Computed values

Q: What does HSE06 give for a Ca-on-Al substitution in corundum (aluminium oxide) (charge +1, spin 1, about C1 symmetry, nucleus: Al with 6 O at 1.85 to 1.97 Å, 1.87 Å from the atom with the most spin)?
A: The quadrupole coupling constant CQ(²⁷Al) is 1.14 MHz, the nuclear quadrupole coupling asymmetry η is 0.62, the integrated spin magnetization in the atom's Voronoi volume is -0.004 electrons, the s-projected spin magnetization within the atom's PAW sphere is -0.001 electrons, the integrated p spin density inside the atomic PAW sphere is -0.003 electrons and the d contribution to the site's PAW-sphere spin magnetisation is -0.001 electrons.

Task: estimate the PBEsol on HSE06 geometries result for a Cr-on-Al substitution in 2H-aluminium nitride (charge +2, spin 1/2, about Cs symmetry, nucleus: Al with 4 N at 1.87 to 1.98 Å, 3.12 Å from the atom with the most spin).
Answer: quadrupole coupling constant CQ(²⁷Al) 8.97 MHz and integrated spin magnetization in the atom's Voronoi volume 0.002 electrons